Calculated properties

r²SCAN predicts that Ti2CSe in R3m has an E_form of -1.17 eV per atom. r²SCAN gives Ba2AgAu3Al4 in P-4m2 a mean atoms-in-molecules (AIM) charge on Ba of 1.26 e, a mean atoms-in-molecules (AIM) charge on Ag of -1.01 e, a mean atoms-in-molecules (AIM) charge on Au of -2.23 e and a mean atoms-in-molecules (AIM) charge on Al of 1.29 e.